Computed values

| crystal | space group | method | shear modulus (Hill average) [GPa] | Young's modulus (Hill average) [GPa] |
|---|---|---|---|---|
| monoclinic CoPdSi2 | P2_1 | PET-OMat-S (machine-learned potential) | 53.19 | 145.4 |